Compound, Space group, System, Method, Remark, Result
LaAg3S3, #148, carriers: electrons, HSE06, -, "least vertical distance from the electrons' band to the next, near its edge, in HSE06, up to 5 eV 1.38 eV"
Mg2CdZn2Se5, Imm2, -, G0W0 with spin-orbit coupling, -, calculated band gap 2.83 eV
chalcocyanite (CuSO4), -, -, r2SCAN, -, net magnetic moment 0.00 μB/atom
AgPdO2, #47, -, r2SCAN, -, net magnetic moment 0.00 μB/atom
Ga3O3(PO4), R3m, (31-42) surface, r²SCAN+rVV10, may be polar, surface energy 1.74 J/m2
BaLa2Sc2O7, #139, -, r2SCAN, -, net magnetic moment 0.00 μB/atom
FeSc17Ir6O36, P1, -, r2SCAN, -, density 6.05 g/cm³; energy above competing phases 78 meV/atom; cohesive energy 6.57 eV/atom
Pd5Se2, #15, -, RPBE, +4.18 eV on another face, adsorption energy of OOH by RPBE 4.536 eV
BaAg2GeS4, #121, -, HSE06, -, calculated least direct gap 2.17 eV
Sm10Sb3Te3, #189, -, r²SCAN+rVV10, -, bulk modulus 69 GPa
TbP5, P21/m, -, HSE06, 4f levels left out, calculated least direct gap 1.37 eV; calculated band gap with spin-orbit coupling 0.62 eV
(1 1 -2)-oriented Cu7Au3 surface, #12, -, r2SCAN, -, work function 4.91 eV